Compound; Symmetry; Case; Method; Result; experiment
Ni2Pd3; I4/mmm; -; DFT (r2SCAN); "density 10.81 g/cm³; cohesive energy 4.32 eV/atom; states at Fermi level 0.832 per eV per atom"; -
TiCrRuSi; F-43m; -; DFT (r2SCAN); "density 7.22 g/cm³; energy above competing phases 119 meV/atom; cohesive energy 5.36 eV/atom; states at Fermi level 0.92 per eV per atom"; -
BaNi2Pd3; P6/mmm; -; DFT (r2SCAN); "density 8.95 g/cm³; energy above competing phases 141 meV/atom; cohesive energy 4.14 eV/atom; states at Fermi level 0.88 per eV per atom"; -
RhHfO2(BO3); Pna21; -; DFT (r2SCAN); "density 7.93 g/cm³; energy above competing phases 38 meV/atom; cohesive energy 6.51 eV/atom"; -
Si3As2Se3; R-3m; -; r²SCAN+rVV10; "density 4.60 g/cm³; energy above competing phases 256 meV/atom; cohesive energy 3.66 eV/atom; states at Fermi level 0.24 per eV per atom"; -
Mg2Cr2S5; P-6m2; -; r²SCAN+rVV10; "density 3.12 g/cm³; energy above competing phases 191 meV/atom; cohesive energy 4.11 eV/atom"; -
Sc6Ir2B; P4/mmm; -; DFT (r2SCAN); "density 6.55 g/cm³; energy above competing phases 102 meV/atom; cohesive energy 5.63 eV/atom; states at Fermi level 0.53 per eV per atom"; -
SrC2; Cmcm; -; DFT (r2SCAN); "density 4.10 g/cm³; cohesive energy 5.66 eV/atom; states at Fermi level 0.123 per eV per atom"; SrC2 (I4/mmm): density 3.19 g/cm³ (pycnometry)
AlBSF4; P21; -; r²SCAN+rVV10; "density 2.53 g/cm³; energy above competing phases 50 meV/atom; cohesive energy 5.26 eV/atom"; -
Co2GeO5; P-1; -; r²SCAN+U; "density 5.88 g/cm³; energy above competing phases 69 meV/atom"; -
YF3; P21/m; without spin polarization; r²SCAN+rVV10; "density 4.22 g/cm³; cohesive energy 6.20 eV/atom"; "YF3 (Pnma): cohesive energy 6.14 eV per atom (heats of formation); YF3 (orthorhombic, Pnma): density 5 g/cm³"
SrHf2CoP4; R3m; -; DFT (r2SCAN); "density 6.77 g/cm³; energy above competing phases 89 meV/atom; cohesive energy 5.20 eV/atom; states at Fermi level 0.32 per eV per atom"; -
Mg2Sc3ZrON5; Pm; -; DFT (r2SCAN); "density 4.46 g/cm³; energy above competing phases 52 meV/atom; cohesive energy 6.07 eV/atom"; -
Cu5GaO3S; P21/c; -; r²SCAN+rVV10; "density 6.21 g/cm³; energy above competing phases 63 meV/atom; cohesive energy 4.33 eV/atom"; -
Th5Pt4Cd; P4/m; -; DFT (r2SCAN); "density 13.61 g/cm³; energy above competing phases 27 meV/atom; cohesive energy 6.40 eV/atom; states at Fermi level 0.81 per eV per atom"; -
SrRu2S5; C2/m; -; DFT (r2SCAN); "density 4.51 g/cm³; energy above competing phases 354 meV/atom; cohesive energy 4.43 eV/atom; states at Fermi level 0.31 per eV per atom"; -
MnGa; P21; -; DFT (r2SCAN); "density 6.95 g/cm³; energy above competing phases 103 meV/atom; cohesive energy 3.17 eV/atom; states at Fermi level 0.54 per eV per atom"; -
SrNd2ZnO5; Pna21; without spin polarization; DFT (r2SCAN); density 6.55 g/cm³; -
BiMoSbSe5; R3m; -; r²SCAN+rVV10; "density 6.83 g/cm³; energy above competing phases 229 meV/atom; cohesive energy 3.39 eV/atom; states at Fermi level 0.13 per eV per atom"; -
alpha-AlF3; R-3c; -; DFT (r2SCAN); "density 3.24 g/cm³; cohesive energy 5.43 eV/atom"; density 3.1 g/cm³ (trigonal), cohesive energy 2067.5 kJ/mol (298 K, enthalpy of atomisation at 298.15 K)
Pd4Te; Fdd2; -; DFT (r2SCAN); "density 11.09 g/cm³; energy above competing phases 49 meV/atom; cohesive energy 3.92 eV/atom; states at Fermi level 0.65 per eV per atom"; Pd4Te (primitive cubic): density 11.4 g/cm³ (pycnometry)
Li2InAlGe2; P-4m2; -; DFT (r2SCAN); "density 4.32 g/cm³; energy above competing phases 6 meV/atom; cohesive energy 3.15 eV/atom"; -
Mn2CuGa; I4/mmm; -; DFT (r2SCAN); "density 7.39 g/cm³; energy above competing phases 42 meV/atom; cohesive energy 3.44 eV/atom; states at Fermi level 0.40 per eV per atom"; -
HfO2; Pbcn; -; r²SCAN+U; density 9.51 g/cm³; HfO2 (tetragonal, P42/nmc): density 10 g/cm³
Y(C2N3)(CN2); Pnma; -; r²SCAN+rVV10; "density 2.96 g/cm³; energy above competing phases 180 meV/atom; cohesive energy 6.14 eV/atom"; -
RbBC8; P-6; -; r²SCAN+rVV10; "density 2.31 g/cm³; energy above competing phases 20 meV/atom; cohesive energy 6.97 eV/atom"; -
NiB8; C2/m; -; DFT (r2SCAN); "density 3.53 g/cm³; energy above competing phases 81 meV/atom; cohesive energy 5.99 eV/atom; states at Fermi level 0.14 per eV per atom"; -
NaY3FeOs3O14; R-3m; -; r²SCAN+U; "density 7.19 g/cm³; energy above competing phases -14 meV/atom"; -
CoGa2VTe6; P3m1; -; r²SCAN+rVV10; "density 6.22 g/cm³; energy above competing phases 78 meV/atom; cohesive energy 3.41 eV/atom; states at Fermi level 0.24 per eV per atom"; -
YCoHfN3; Cm; -; DFT (r2SCAN); "density 7.39 g/cm³; energy above competing phases 165 meV/atom; cohesive energy 6.16 eV/atom"; -
Sn2P2S6; Pc; -; DFT (r2SCAN); "density 3.31 g/cm³; energy above competing phases -31 meV/atom; cohesive energy 3.52 eV/atom"; density 3.574 g/cm³ (monoclinic, single crystal, calculated from X-ray cell)
Cu3Sb2; I4/mmm; -; r²SCAN+rVV10; "density 8.40 g/cm³; energy above competing phases 40 meV/atom; cohesive energy 3.56 eV/atom; states at Fermi level 0.39 per eV per atom"; -